DFT results

Calculations on Ca2Rh12Ge7 [P-6] with r²SCAN yield a nearest neighbours (Rh–Ge) of 2.36 Å and a nearest neighbours (Ca–Ge) of 3.09 Å. With r²SCAN, we obtain for Rb(HF)(H₂PO₄) [Pna2₁, #33] a nearest neighbours (H–F) of 1.01 Å, a nearest neighbours (H–O) of 1.02 Å, a nearest neighbours (P–O) of 1.50 Å and a nearest neighbours (Rb–F) of 2.82 Å. With r2SCAN+rVV10, we obtain for CsTl₂AcBr₆ [R3, #146] a nearest neighbours (Ac–Br) of 3.03 Å, a nearest neighbours (Tl–Br) of 3.24 Å and a nearest neighbours (Cs–Br) of 3.50 Å. With r²SCAN, we obtain for Sr2Ca5Ni2 [Cmce] a nearest neighbours (Ni–Ni) of 2.34 Å, a nearest neighbours (Ca–Ni) of 2.95 Å and a nearest neighbours (Sr–Sr) of 3.96 Å.